DFT results

RPBE//r²SCAN+rVV10 predicts that the removal of one surface atom as Ir(g) on O-covered Ir(100) at a coverage of 27.2 O atoms/nm², starting from the clean surface (1.18 nm² cell) (remark: not checked against measurements; a rebuilt layer, which a real surface needn't reach; an upper bound) has an E$_{rem}$, lowest value among the sites found, any ligands sourced from the surface of 5.73 eV. RPBE//r²SCAN+rVV10 gives the removal of one surface atom as H2O(g) on initially clean rutile SnO$_2$(110) with 1.6 adsorbed HBr molecules per nm² (1.29 nm² cell) (remark: not checked against measurements; an upper bound; sensitive to the slab's thickness) an E$_{rem}$, lowest value among the sites found, any ligands sourced from the surface of 3.84 eV. RPBE//r²SCAN+rVV10 predicts that the removal of one surface atom as TaO2(g) on TaN(100) slab (cubic polymorph), initially bare, with O surface coverage of 20.8 atoms per square nanometre (0.77 nm² cell) (remark: not checked against measurements; a rebuilt layer, which a real surface needn't reach; an upper bound; r2SCAN+rVV10's magnetism here may be an artefact; the slab may be too thin; the starting surface has a lower form) has an E$_{rem}$, lowest value among the sites found, any ligands sourced from the surface of 7.18 eV. rev-vdW-DF2//r²SCAN+rVV10 predicts that the removal of one surface atom as SiF3(g) on Si(111):F with one F on every top-layer Si atom, plus 10.4 adsorbed F per nm² (1.15 nm² cell) (remark: not checked against measurements; a rebuilt layer, which a real surface needn't reach; an upper bound) has an E$_{rem}$, lowest value among the sites found, any ligands sourced from the surface of 2.56 eV. r²SCAN+rVV10 gives the removal of one surface atom as AuCl(g) on Cl-covered Au(100) at a coverage of 17.8 Cl atoms/nm², starting from the clean surface (1.34 nm² cell) (remark: not checked against measurements; a lower structure may exist; a rebuilt layer, which a real surface needn't reach; an upper bound) an E$_{rem}$, lowest value among the sites found, any ligands sourced from the surface of 2.25 eV. RPBE//r²SCAN+rVV10 predicts that the removal of one surface atom as Rh(g) on O-covered Rh(111) at a coverage of 8.0 O atoms/nm², starting from the clean surface (0.75 nm² cell) (remark: not checked against measurements; an upper bound; r2SCAN+rVV10's magnetism here may be an artefact) has an E$_{rem}$, lowest value among the sites found, any ligands sourced from the surface of 5.83 eV. HSE06//r²SCAN+rVV10 predicts that the removal of one surface atom as H2O(g) on initially bare tetragonal SrTiO3(001), TiO2-ended, after adsorbing 9.9 HCl per nm² (1.21 nm² cell) (remark: not checked against measurements; a rebuilt layer, which a real surface needn't reach; an upper bound) has an E$_{rem}$, lowest value among the sites found, any ligands sourced from the surface of 1.54 eV. HSE06//r²SCAN+rVV10 gives the removal of one surface atom as GeCl4(g) on Ge(110), with one H on each top Ge atom, after adsorbing 4.4 HCl per nm² (1.36 nm² cell) (remark: not checked against measurements; a rebuilt layer, which a real surface needn't reach; an upper bound) an E$_{rem}$, lowest value among the sites found, any ligands sourced from the surface of 1.41 eV.